| Compound | Symmetry | Case | Method | Remark | Principal ⁷³Ge hyperfine value (smallest in size) [MHz] | Principal ⁷³Ge hyperfine value (middle in size) [MHz] | Principal ⁷³Ge hyperfine value (largest in size) [MHz] |
|---|---|---|---|---|---|---|---|
| diamond-cubic germanium | Fd-3m | P on a lattice site complexed with a single vacancy (PGe–VGe), at the measured lattice, charge -2, spin 1/2, about Cs symmetry, nucleus: Ge with 4 Ge at 2.46 to 2.51 Å, 4.43 Å from the atom with the most spin, mean of 2 alike | HSE06 | probably depends on the cell's size; sensitive to the k-mesh; the isotropic part lacks core polarization | -6.57 | -6.62 | -9.18 |
| zinc blende Si0.5Ge0.5 | - | Ga replacing Si complexed with Ga replacing Si (GaSi–GaSi), an ordered alloy, charge -1, spin 1/2, about C2v symmetry, nucleus: Ge with 2 Si at 2.37 Å and 2 Ga at 2.44 Å, with the most spin | HSE06 | the cell is far too small for this state; the isotropic part lacks core polarization | 9.75 | 10.1 | -12.1 |
| rutile GeO2 | P42/mnm | Ag on Ge's site, charge 0, spin 1/2, about D2h symmetry, nucleus: Ge with 6 O at 1.82 to 1.92 Å, 3.48 Å from the atom with the most spin, mean of 4 alike | HSE06 | the isotropic part lacks core polarization | -0.22 | 0.91 | 0.96 |
| β-gallium(III) oxide | C2/m | Ge replacing Ga complexed with interstitial O (Ge_Ga–O_i), charge 0, spin 1/2, on the Ga site with 4 O at a mean 1.84 Å, about C1 symmetry, nucleus: Ge with 5 O at 1.79 to 1.88 Å, part of the defect, 1.88 Å from the atom with the most spin | HSE06 | this charge is never the stable one; the isotropic part lacks core polarization | 9.00 | 9.91 | 10.1 |
| w-aluminum nitride | - | Ge replacing Al complexed with a missing N atom (GeAl–VN), charge -1, spin 1/2, about Cs symmetry, nucleus: Ge with 3 N at 1.98 to 2.01 Å, part of the defect, 2.86 Å from the atom with the most spin | HSE06 | this charge is never the stable one; the isotropic part lacks core polarization | 23.8 | 31.5 | 32.9 |
| hexagonal lanthana | P-3m1 | Ge replacing La (GeLa), charge 0, spin 1/2, about C3v symmetry, nucleus: Ge with 4 O at 1.89 to 1.93 Å, part of the defect and with the most spin | HSE06 | this charge is never the stable one; the isotropic part lacks core polarization | -696 | -696 | -734 |